Computed values

Formula & Case & Theory & Remark & log10(reaction probability per collision from the gas) at 300 °C, site blocking by the layer ignored \\
\hline
surface reaction Rh(MeNC(Me)NMe)(CO)$_2$(a) → Rh(CH$_3$NC(CH$_3$)NCH$_2$)(CO)$_2$(a) + H(a) on Rh(111) with a preadsorbed C$_2$H$_5$ density of 5.1 nm⁻² & 1.57 nm² cell, Me-amd: N,N'-dimethylacetamidinate & harmonic transition-state theory on r²SCAN+rVV10//rev-vdW-DF2 & the same calculation in rev-vdW-DF2 missed its lab check on clean surfaces' barriers; any barrier to entering the layer is left out; the slab's lower magnetic state isn't used; may be too fast, as any rise to the separated fragments isn't counted & 0.0 \\